{"compound": "SnTe", "space_group": "#62", "method": "r²SCAN", "ΔEf [eV/atom]": -0.26, "experiment": "SnTe (cubic, Fm-3m): formation enthalpy -0.316 eV/atom"}
{"compound": "KBa7Ir4Ta4O24", "space_group": "#215", "method": "r²SCAN", "ΔEf [eV/atom]": -2.60}
{"compound": "Li3Mg3SbAs2", "space_group": "#44", "method": "r2SCAN+rVV10", "ΔEf [eV/atom]": -0.80}
{"compound": "Sc4ZrN5", "space_group": "#71", "method": "r2SCAN+rVV10", "ΔEf [eV/atom]": -2.25}
{"compound": "Ag5Sb", "space_group": "#59", "method": "r²SCAN", "ΔEf [eV/atom]": 0.04}
{"compound": "OsO2", "space_group": "Pa-3", "method": "r²SCAN", "ΔEf [eV/atom]": -0.97, "experiment": "OsO2 (P42/mnm): formation enthalpy -70.4 kcal/mol, or -1.02 eV/atom (298 K)"}
{"compound": "CsLa2CuSe4", "space_group": "#63", "method": "r2SCAN+rVV10", "ΔEf [eV/atom]": -1.83}
{"compound": "RbAsSe2", "space_group": "#14", "method": "r²SCAN", "ΔEf [eV/atom]": -0.72}
{"compound": "NaMg2InTe4", "space_group": "#121", "method": "r2SCAN+rVV10", "ΔEf [eV/atom]": -0.86}
{"compound": "SmAl4C3N", "space_group": "#164", "method": "r²SCAN", "ΔEf [eV/atom]": -0.58}
{"compound": "NiIr4", "space_group": "#87", "method": "r²SCAN", "ΔEf [eV/atom]": 0.01}
{"compound": "CuNO3", "space_group": "R-3c", "method": "r²SCAN", "ΔEf [eV/atom]": -0.29}